DFT results

[band alignment in G0W0 (on r²SCAN's bands)] HgCd7Te8 (space group F-43m), (110) surface: ionisation energy of the most stable surface (G₀W₀) = 6.21 eV, depth of the G0W0 quasiparticle conduction band edge below the vacuum level = 4.77 eV
[band alignment in G0W0 (on r²SCAN's bands)] sodium praseodymium fluoride (NaPrF₄) (space group P1, no. 1), (1̄11)-oriented surface (remark: 4f levels left out): ionisation energy of the most stable surface (G₀W₀) = 11.52 eV, G0W0 electron affinity of the most stable surface = -0.20 eV
[band alignment in G0W0 (on r²SCAN's bands)] SrBe3O4 (space group P-62c), (0001) surface (remark: from the mean of two faces 1.7 eV apart): ionisation energy of the most stable surface (G₀W₀) = 7.13 eV, depth of the G0W0 quasiparticle conduction band edge below the vacuum level = 0.34 eV
[band alignment in G0W0 (on r²SCAN's bands)] Sr2Ta2O7 (space group Cmcm), (010) surface: ionisation energy of the most stable surface (G₀W₀) = 7.97 eV, depth of the G0W0 quasiparticle conduction band edge below the vacuum level = 2.92 eV